Computed values

Task: estimate the r2SCAN meta-GGA result for gold incorporated on the silver sublattice (AuAg) (site 2 of 3) in Ca4MgAg3 (P4/mmm, no. 123) (1 in 12).
Answer: density of states within about 0.4 eV of the Fermi level 0.698 states/eV per atom

Q: What does r2SCAN meta-GGA give for a neutral copper interstitial (Cu_i) in YPt2Cu2 (I4/mmm, no. 139) (25-atom cell)?
A: The density of states within about 0.4 eV of the Fermi level is 0.352 states/eV per atom.

Task: estimate the GGA-PBEsol result for a VMnRuCo(110) slab (F-43m, no. 216) (4.1 Å film) (remark: doubtful).
Answer: surface energy 2.59 J/m2

Q: What does PET-OMat-S (machine-learned potential) give for platinum incorporated on the palladium sublattice (PtPd) (12-fold site) in ZrPd7As2 (Fmmm, no. 69) (1 in 21)?
A: The substitution energy is -0.33 eV.

Q: What does HISS give for NbMoAl2 (P4mm)?
A: The elastic Debye temperature is 426.5 K.

Task: estimate the HSE06 hybrid DFT result for a Cu2HfSe3(110) slab (C2/m, no. 12) (3.7 Å film).
Answer: calculated band gap 2.12 eV

Task: estimate the r2SCAN meta-GGA result for hafnium incorporated on the zirconium sublattice (HfZr) in ZrS (I41md, no. 109) (1 in 18).
Answer: substitution energy 0.38 eV

Q: What does PET-OMat-S (machine-learned potential) give for In substituting for Mg in SrMg2Rh (Cmcm) (1 in 16)?
A: The substitution energy is -0.43 eV.